| Formula | Space group | System | Method | Remark | Result |
|---|---|---|---|---|---|
| Cu3PS4 | P-43m | neutral P vacancy, 32-atom cell, from the pure elements | r²SCAN | - | ΔE_f 2.68 eV |
| tetragonal YMnPdSi₂ | I4̄m2 | - | PBEsol+DMFT | - | calculated band-gap energy 0.00 eV |
| rhombohedral Cs₄BeP₂ | R3̄m | (101̄0) surface, film 5.2 angstroms in thickness | PBEsol | - | valence band maximum below the vacuum level 1.38 eV |
| orthorhombic IrGe₄ | Ccce | (001) surface, film 11.4 angstroms in thickness | HSE06 | - | calculated band-gap energy 0.00 eV |
| tetragonal CaIrFeGe₂ | I4̄m2 | Ru-on-Fe substitution, site fraction 1/5 | PBEsol+DMFT | - | largest screened d-shell local moment in the paramagnetic phase 1.364 Bohr magnetons; instantaneous d-shell moment (maximum over sites) 2.110 Bohr magnetons |
| triclinic K₂MnHgCl₆ | P1̄ | (110) surface, film 10.8 angstroms in thickness | HSE06 | not the ground state | E_vac − E_CBM 3.75 eV |
| CuZn2GaTe4 | I-42m | - | HSE06 | - | calculated widest DOS gap near the Fermi level E_F 1.732 eV; calculated HOMO-LUMO gap 1.732 eV |
| orthorhombic CaPtAs | Pmc2₁ | (110) surface, film 3.9 angstroms in thickness | PET-OMat-S (machine-learned potential) | - | specific surface energy 0.66 J/m2 |